Calculated properties

At the rev-vdW-DF2 level, an ordered monolayer of the phosphonic acid C18H39O3P (R-PO(OH)2 → RPO3H* + ½ H2, R = octadecyl) on clean Cu(110) (3.72 molecules/nm², 1 per cell) (remark: not checked against measurements; a thicker slab binds a little more weakly) shows an average reaction energy per adsorbate (uncoated surface and gas as reference, negative = favourable) of -3.30 eV and a monolayer formation energy per unit area from the uncoated surface and the gas (negative if favourable) of -12.3 eV/nm².
At the r2SCAN level, nitrogen substituting for oxygen in amorphous indium gallium oxide with In:Ga = 1:5 (site: O, original bonds: O–Ga 1.86 Å, O–Ga 1.89 Å, O–In 2.08 Å) (remark: a learned potential made the glass; not checked against measurements, and a related check on crystals missed; a single hole may be bound too weakly; one site in one model) shows a (0/-) CTL below the CBM of 0.71 eV and a (0/-) CTL above the VBM of 1.42 eV.
At the HSE06 level, a C–Ca defect pair (C_N–Ca_Al) in AlN (charge -1, spin 1/2, about C3v symmetry, nucleus: N with 4 Al at 1.87 to 1.90 Å, 2.86 Å from the atom with the most spin, mean of 3 alike) shows a ¹⁴N isotropic hyperfine coupling constant of 8.56 MHz, a ¹⁴N dipolar HFCC A_dip (A∥ = A_iso + 2A_dip) of 2.34 MHz, a ¹⁴N nuclear quadrupole coupling constant of 0.22 MHz, an EFG asymmetry parameter η of 0.88, an integrated spin magnetization in the atom's Voronoi volume of 0.043 electrons and a s contribution to the site's PAW-sphere spin magnetisation of 0.003 electrons.
At the PBEsol ΔSCF on r²SCAN+rVV10 geometries level, a surface Cu atom (bonded to O, and to N of the adsorbate; 0.3 Å below the adsorbate-free surface's top heavy atom) beside intact adsorbed SiMe3(NMe2) on bare Cu2O(111) (coverage 0.81 per nm²) (remark: its lab check passed, but had no case like this; another termination may be more stable; the surface is metastable, as it has a lower form; its calibration, in a metal, may not carry over; less sure for a transition metal in a compound) shows a BE(Cu 2p3/2) relative to E_vac of the surface prior to adsorption (single-line experimental calibration) of 937.70 eV.
At the LDA level, zb-GaN:Li,Zr with Li on 12.5% and Zr on 25% of cation sites (unstressed, disorder represented by a single Ga30Zr12Li6N48 quasirandom cell) (remark: not checked against measurements) shows a unit-cell edge length a of 4.586 Å.
According to B3LYP-D4/C-PCM with no outer waters, aqueous [Sc(H2PO4)2(H2O)4]⁺ (octahedral, singlet, ligand bound by 2 phosphoryl O, protonated at phosphoryl O ×4; ligand, in any protonation state: phosphate) has a highest ν_harm of 3838 cm^-1.
At the DD-PBE0 on HSE06 geometries level, a La–vacancy defect pair (La_Zr–v_O) in zircon (ZrSiO4) (charge +2, spin 1/2, about C1 symmetry, nucleus: Si with 4 O at 1.61 to 1.65 Å, 2.89 Å from the atom with the most spin) (remark: the defect's images may have set the spin's place) shows an integrated spin magnetization in the atom's Voronoi volume of -0.004 electrons.
According to HSE06, V_O + H near the interface of o-Hf0.5Zr0.5O2(100) on amorphous Al2O3 (distance from interface 1 into the amorphous Al2O3: 0.7 Å) (remark: one site in one model; the passivant doesn't stay bonded at the defect) has a net spin moment, q = +2 of 1 Bohr magnetons, a d(H–O), shortest bond of the H atom, q = +2 of 0.970 Å, a Q(H) from IAO analysis, charge state +2 of 0.39 e and a Hirshfeld spin on the main spin-bearing atom, Hf, q = +2 of 0.31 Bohr magnetons.
According to r²SCAN+rVV10, aniline adsorbed on hydroxylated α-Al2O3(1-102), with 4.1 terminal OH and 4.1 bridging OH per nm² (adsorbed without dissociation, 0.82/nm²) has a surface deformation energy of 0.59 eV, an E_def(adsorbate) of 0.06 eV, an interaction energy of adsorbate and substrate frozen in their adsorbed geometries of -2.71 eV and a nonlocal dispersion contribution to the adsorption energy of -0.43 eV.
At the r²SCAN+rVV10 level, the band of the antisymmetric C-H stretch of CH3 bonded to N (2 modes per cell) at the reacting site before the step NMe2* + H* → HNMe2 (earlier: HNMe2 dissociates at a bond to H) on clean Rh(111) (1.0 nm² surface cell) (remark: such values missed their lab check in r2SCAN+rVV10) shows an intensity-weighted mean harmonic frequency of 3047 cm^-1, a 0→1 transition wavenumber (Morse oscillator estimate) of 2899 cm^-1 and a harmonic vibrational frequency upon H-to-D isotopic substitution of 2259 cm^-1.
At the r2SCAN level, Ag_i diffusion in GaP (path: the lowest for long-range travel, charge +1) (remark: a rival form or path lies close; not checked against measurements) shows a migration volume (positive if pressure raises the barrier) of 3.2 Å^3, a strain derivative of the migration barrier for biaxial strain in the (001) plane (tensile positive) of -20 meV/%, a lower limit over orientations of the slope of hopping barrier versus tensile strain, uniaxial loading along [110] of -27 meV/% and a highest change in migration barrier per unit tensile strain over all orientations, uniaxial stress along [110] of 8 meV/%.
At the rev-vdW-DF2//r²SCAN+rVV10 level, the ligand transfer O* + CF4 → O-CF3* + F*, which hands F to a top Si atom (originally bonded to 4 O) on amorphous SiO2 with 1.4 free OH per nm² (1.45 nm² cell) (remark: not checked against measurements; one patch of a glass that a learned potential made; the site is in a strained three-membered ring; the surface is metastable, as it has a lower form) shows a reactant adsorption energy before reaction (negative means binding) of -0.21 eV, a reaction energy relative to the separated reactants of -0.95 eV and an E_rxn at the lowest-energy site found, separated reactants → product of -1.76 eV.
According to harmonic transition-state theory on optB88-vdW//rev-vdW-DF2, the reaction CH3NCH* → CH3N* + CH* on Al/Cu-terminated θ-CuAl2(101) (remark: the same calculation in rev-vdW-DF2 missed its lab check on barriers; a lower path, on which other bonds change too, may exist) has a log10 of the forward rate constant in s⁻¹ at 200 °C of -3.4, a log10 of the forward rate constant in s⁻¹ at 300 °C of -0.6 and a log10 of the forward rate constant in s⁻¹ at 400 °C of 1.5.
According to r2SCAN, an O atom (bonded to 1 In and 2 Ga; 2.79 Å from the defect) at interstitial H (charge -1; as a hydroxyl; nearest metals Ga at 2.4 Å, In at 2.7 Å, In at 2.8 Å, Ga at 2.8 Å and In at 3.0 Å) in a-InGaO (In:Ga = 2:1) (remark: not checked against measurements; a learned potential made the glass; it may ionize in a larger cell; metals trap two of the electrons, and in HSE06 such forms are almost never as stable as charge +1; without the cell's charged background, about 0.2 eV higher per unit of positive charge; with the core hole its sign may differ) has an initial-state chemical shift of the O 1s binding energy from its mean in the defect-free film of 0.09 eV and an initial-state O 1s core-level shift (CLS) from the same atom's binding energy in the pristine structure of -0.56 eV.
At the optB86b-vdW on r²SCAN geometries level, Mo replacing Si in TiSi2 in Cmcm (energetically preferred site among the inequivalent ones) (remark: not checked against measurements) shows a Mo impurity formation energy, referenced to bulk Mo and bulk Si of 1.35 eV.
According to PBEsol, interphase-boundary diffusion of F along coincidence-matched Cu(111)/N-terminated WC-prototype TaN(0001) (near-coincidence 4:3 cell, rotated through 30°, TaN layer under -0.6% and -0.6% in-plane strain) (remark: the same calculation in r2SCAN missed its lab check; an idealized interface; some host atoms leave their sites in the lowest form) has a change in diffusion activation energy from bulk to boundary (direction of lowest activation energy) of -0.30 eV and an activation energy in the easiest direction minus the bulk value, plus the segregation energy of -0.93 eV.
According to r2SCAN, an In atom (bonded to 5 O; 3.95 Å from the defect) (the lower in coupling of 2 such) at an O vacancy (charge +2; the missing O was bonded to 4 In; nearest metals In at 2.1 Å, In at 2.4 Å, In at 2.4 Å, In at 2.7 Å and In at 3.6 Å) in a-In–Ga–Zn–O with cation ratio In:Ga:Zn = 10:1:1 (remark: such values missed their lab check, which had only other elements; a learned potential made the glass) has a ¹¹⁵In quadrupole coupling C_Q (eQV_zz/h) of -227 MHz and an EFG asymmetry parameter η of 0.41.
At the PBEsol ΔSCF on r²SCAN+rVV10 geometries level, a C atom (in C8H25HfN4; bonded to 3 H and N; one of 8 alike) of reacted Hf(NMe2)4 (split into C6H18HfN3 (on O) and C2H7N (with H from the slab, with no bond to the surface)) on GaN(10-10) with one OH on each surface Ga atom and one H on each surface N atom (surface coverage 1.01 nm⁻²) (remark: its lab check passed, but had no case like this; other products may be lower) shows a BE(C 1s) relative to E_vac of the surface prior to adsorption (single-line experimental calibration) of 289.90 eV.
At the r²SCAN+rVV10//rev-vdW-DF2 level, the reaction HCOOH* → CHOH* + O* on Ru(0001) precovered with 2.5 acac per nm² (1.59 nm² cell, acac: acetylacetonate) (remark: the same calculation in rev-vdW-DF2 missed its lab check on clean surfaces' barriers; the clean surface's cell may differ in width) shows a transition-state destabilisation relative to the clean surface, both energies referenced to the gas (positive = less stable) of 0.50 eV.
According to PBEsol on HSE06 geometries, a Ga–vacancy defect pair (Ga_Sn–v_O) in rutile SnO2 (charge +2, spin 1/2, about Cs symmetry, nucleus: Sn with 6 O at 2.04 to 2.08 Å, 4.7 Å from the atom with the most spin) has an integrated spin magnetization in the atom's Voronoi volume of -0.001 electrons.
According to HSE06+rVV10 on r²SCAN+rVV10 geometries, a single Zr adatom on suspended single-layer 1H-MoS2 in which one vertical S pair is replaced by O (remark: the same calculation in r2SCAN+rVV10 missed its lab check; a lower state that displaces an atom of the sheet isn't counted) has a binding energy at the most stable site, relative to the free atom (positive = bound) of 4.49 eV and an energy at the most stable site relative to an adatom on the pristine sheet of -1.36 eV.
According to HSE06-D3(BJ)//r²SCAN+rVV10, the etch step (*N)3SiF + HF(g) + NH3(g) → (*N)2SiF2 + *NH + NH3(g) (HF breaking the Si-N back bond, with NH3 as the proton's relay) on amorphous Si3N4 slab bearing 4.3 NH2 and 4.3 NH per square nanometer of surface (at the Si atom initially bonded to one F (1.60 Å) and three N (1.73, 1.76, 1.78 Å), 1.73 Å bond cleaved, 1.16 nm² surface cell) (remark: r2SCAN+rVV10 missed its lab check on barriers; a higher saddle may lie on the way; its edge-sharing tetrahedra may be unusually reactive; one patch of a glass that a learned potential made; one site of one small amorphous model; other bonds change too; the surface is metastable, as it has a lower form) has an ETS (relative to separated reactants) of -0.08 eV.
At the one-shot HSE06 on r²SCAN+rVV10 orbitals and geometries level, a nonpolar o-phase (Pbcn) HfO2 (111) film with 5 layers of metal ions and vacuum on both sides (orientation given for a 4.9 × 5.7 × 5.2 Å bulk cell, each surface carrying 1 adsorbed HF per 48 Å²) (remark: not checked against measurements; the bare film is only metastable; it may have no barrier to the lower form; only metastable) shows a reaction energy per HF taken up by the bare film (negative if exothermic) of -2.421 eV.
At the PBEsol on HSE06 geometries level, Mg replacing Si in 3C-SiC (3C polytype, charge 0, spin 1, about C3v symmetry, nucleus: C with 4 Si at 1.88 to 1.89 Å, 2.92 Å from the atom with the most spin, mean of 3 alike) shows an isotropic ¹³C hyperfine coupling constant of 2.84 MHz, a ¹³C anisotropic hyperfine parameter b (A∥ = a + 2b) of 2.16 MHz and an integrated spin magnetization in the atom's Voronoi volume of 0.039 electrons.